Q: What does r2SCAN meta-GGA give for Sc3Ti4 (P63/m)?
A: The number of 3d electrons per scandium atom in filled states is 1.9, the barycentre of the filled part of the Sc 3d band referenced to the Fermi energy is -1.01 eV, the number of 3d electrons per titanium atom in filled states is 2.9 and the barycentre of the filled part of the Ti 3d band referenced to the Fermi energy is -0.94 eV.

Task: estimate the r2SCAN+U result for Ag₃Cd₂PuO₆ (C2/m).
Answer: number of 5f electrons per plutonium atom in filled states 4.7, VBM-referenced center of mass of the occupied Pu 5f partial DOS -2.21 eV, number of 2p electrons per oxygen atom in filled states 5.0 and VBM-referenced center of mass of the occupied O 2p partial DOS -3.02 eV

Task: estimate the r2SCAN+rVV10 result for Na₃Ca₂NbSe₆ (C2/m).
Answer: number of 4d electrons per niobium atom in filled states 3.7, number of 4p electrons per selenium atom in filled states 5.0 and VBM-referenced center of mass of the occupied Se 4p partial DOS -1.82 eV

Q: What does r2SCAN meta-GGA give for Ta5VW4 (P4/mmm)?
A: The number of 5d electrons per tantalum atom in filled states is 4.0, the barycentre of the filled part of the Ta 5d band referenced to the Fermi energy is -2.13 eV, the number of 3d electrons per vanadium atom in filled states is 3.8, the barycentre of the filled part of the V 3d band referenced to the Fermi energy is -1.57 eV, the number of 5d electrons per tungsten atom in filled states is 5.0 and the barycentre of the filled part of the W 5d band referenced to the Fermi energy is -2.06 eV.

Task: estimate the r2SCAN+rVV10 result for C₁₂H₁₀Br₄Hg₂N₄ (P1̄).
Answer: number of 1s electrons per hydrogen atom in filled states 0.7, VBM-referenced center of mass of the occupied H 1s partial DOS -6.13 eV, number of 4p electrons per bromine atom in filled states 5.6 and VBM-referenced center of mass of the occupied Br 4p partial DOS -1.13 eV

Task: estimate the r2SCAN meta-GGA result for LiUO₂(PO₄) (P1̄).
Answer: number of 2p electrons per oxygen atom in filled states 4.8 and VBM-referenced center of mass of the occupied O 2p partial DOS -2.56 eV

Q: What does r2SCAN meta-GGA give for La₅Pb₃ (P6₃/mcm)?
A: The number of 6p electrons per lead atom in filled states is 3.0 and the barycentre of the filled part of the Pb 6p band referenced to the Fermi energy is -1.49 eV.

Q: What does r2SCAN+U give for MnAl₂O₄ spinel?
A: The number of 3d electrons per manganese atom in filled states is 5.2, the VBM-referenced center of mass of the occupied Mn 3d partial DOS is -1.96 eV, the number of 3p electrons per aluminum atom in filled states is 0.7, the VBM-referenced center of mass of the occupied Al 3p partial DOS is -4.91 eV, the number of 2p electrons per oxygen atom in filled states is 5.2 and the VBM-referenced center of mass of the occupied O 2p partial DOS is -3.95 eV.

Q: What does r2SCAN meta-GGA give for Ti6Ni16Ge7 (Fm-3m)?
A: The number of 3d electrons per titanium atom in filled states is 2.9, the barycentre of the filled part of the Ti 3d band referenced to the Fermi energy is -1.96 eV, the number of 3d electrons per nickel atom in filled states is 8.9, the barycentre of the filled part of the Ni 3d band referenced to the Fermi energy is -2.29 eV, the number of 4s electrons per germanium atom in filled states is 1.4 and the barycentre of the filled part of the Ge 4s band referenced to the Fermi energy is -10.22 eV.

Task: estimate the r2SCAN meta-GGA result for MgRuCuGa (F-43m).
Answer: number of 4d electrons per ruthenium atom in filled states 7.9, barycentre of the filled part of the Ru 4d band referenced to the Fermi energy -2.07 eV, number of 3d electrons per copper atom in filled states 9.7, barycentre of the filled part of the Cu 3d band referenced to the Fermi energy -3.67 eV, number of 4s electrons per gallium atom in filled states 1.2 and barycentre of the filled part of the Ga 4s band referenced to the Fermi energy -7.55 eV

Task: estimate the r2SCAN meta-GGA result for CaAg₂V₄O₁₂ (P4/nbm).
Answer: number of 4d electrons per silver atom in filled states 9.8, VBM-referenced center of mass of the occupied Ag 4d partial DOS -1.48 eV, number of 3d electrons per vanadium atom in filled states 2.9, VBM-referenced center of mass of the occupied V 3d partial DOS -4.28 eV, number of 2p electrons per oxygen atom in filled states 4.8 and VBM-referenced center of mass of the occupied O 2p partial DOS -3.44 eV

Q: What does r2SCAN meta-GGA give for Sr₂CaPt₂ (P4/mbm)?
A: The number of 5d electrons per platinum atom in filled states is 9.5 and the barycentre of the filled part of the Pt 5d band referenced to the Fermi energy is -2.71 eV.

Task: estimate the r2SCAN meta-GGA result for Cu₂PtGa (P4/mmm).
Answer: number of 4p electrons per gallium atom in filled states 2.5 and barycentre of the filled part of the Ga 4p band referenced to the Fermi energy -4.77 eV

Task: estimate the r2SCAN meta-GGA result for HfRuIr6 (P4/mmm).
Answer: number of 5d electrons per hafnium atom in filled states 3.1, barycentre of the filled part of the Hf 5d band referenced to the Fermi energy -3.64 eV, number of 4d electrons per ruthenium atom in filled states 7.1, barycentre of the filled part of the Ru 4d band referenced to the Fermi energy -3.43 eV, number of 5d electrons per iridium atom in filled states 7.8 and barycentre of the filled part of the Ir 5d band referenced to the Fermi energy -3.64 eV

Task: estimate the r2SCAN meta-GGA result for SrY₂TiN₄ (Cmcm).
Answer: number of 4d electrons per yttrium atom in filled states 1.5, VBM-referenced center of mass of the occupied Y 4d partial DOS -1.97 eV, number of 3d electrons per titanium atom in filled states 2.3, VBM-referenced center of mass of the occupied Ti 3d partial DOS -2.49 eV, number of 2p electrons per nitrogen atom in filled states 4.3 and VBM-referenced center of mass of the occupied N 2p partial DOS -1.83 eV

Q: What does r2SCAN meta-GGA give for Ca₂Pd₂Sn (Fdd2)?
A: The number of 4d electrons per palladium atom in filled states is 9.6, the barycentre of the filled part of the Pd 4d band referenced to the Fermi energy is -3.15 eV, the number of 5s electrons per tin atom in filled states is 1.5, the barycentre of the filled part of the Sn 5s band referenced to the Fermi energy is -7.78 eV, the number of 5p electrons per tin atom in filled states is 3.5 and the barycentre of the filled part of the Sn 5p band referenced to the Fermi energy is -2.62 eV.